First-principles data

InOPSe2Te (P1, no. 1)
functional: GGA-PBEsol
B0: 17 GPa

Cu2SnCl6 (R-3)
functional: rVV10
cell volume per atom: 23.4 Å^3/atom

delta-AuSn (P63/mmc), +3% uniaxial strain along [1-100], other dimensions held
functional: SevenNet-l3i5 (machine-learned potential)
min. optical phonon freq. at Γ (imag. as negative): 30.58 cm-1

ordered YTe0.5Se0.5 (R3m, no. 160), -1.5% [11-20] uniaxial strain
functional: r²SCAN
lattice parameter c: 21.92 Å
crystal density: 6.045 g/cm3
mean nearest-neighbor separation: 2.905 Å
shortest center-to-vertex distance in the Y coordination polyhedron: 2.819 Å
longest Y bond length in the first coordination shell: 3.149 Å
mean transverse strain ε_trans: 0.403 %

In2TaNbO8 (P2), +1.5% biaxial strain in the (010) plane
functional: r²SCAN
calculated E_gap: 3.81 eV

Ge4MoV (C2/m, no. 12)
functional: GGA-PBEsol
bulk resistivity at room temperature: 19.6 μΩ·cm

palladium selenate (C2/c, no. 15)
functional: WC
remark: doubtful: it includes the strain energy of another functional's geometry
E_f: -0.20 eV atom⁻¹

Bi2Ni (C2/m, no. 12)
functional: HISS
average DOS within approximately ±0.2 eV of the Fermi level: 0.349 states/eV per atom

Na2SrSnCl6 (R3)
functional: GGA-PBEsol
static εr: 9.6

TiMo3N4 (P-3m1)
functional: r2SCAN+SOC
remark: doubtful: the average over energy may be far from the value at the Fermi level itself, and can even change the other way
average DOS within approximately ±0.2 eV of the Fermi level: 0.414 states/eV per atom

ordered Si0.5Ge0.5 (P-6m2, no. 187), under +2.4% shear between [0001] and [11-20]
functional: r²SCAN
E(ε) − E(0): 2.036 meV atom⁻¹
shear stress τ: 1.275 GPa

Ga2PdRu (P4/mmm, no. 123)
functional: LDA (VWN)
calculated E_gap: 0.00 eV

MgPt2W (P4/mmm, no. 123)
functional: PET-OMat-S (machine-learned potential)
c44: 101.8 GPa
νH: 0.277
longitudinal sound speed in the polycrystalline material: 4.271 km/s
vt (polycrystal): 2.370 km/s
Debye temperature (elastic): 313.6 K

InTiPt6 (P4/mmm)
functional: GGA-PBEsol
c33: 336.0 GPa
c44: 105.9 GPa
νH: 0.328
longitudinal sound speed in the polycrystalline material: 4.527 km/s
vt (polycrystal): 2.290 km/s
Debye temperature (elastic): 307.5 K

AgMgSn2 (P4/mmm, no. 123)
functional: rMS-RPBEl
E_f: -0.09 eV atom⁻¹

Fe4V (I4/mmm, no. 139)
functional: PET-OMat-S (machine-learned potential)
remark: without LO-TO splitting
top zone-centre optical mode: 292 cm-1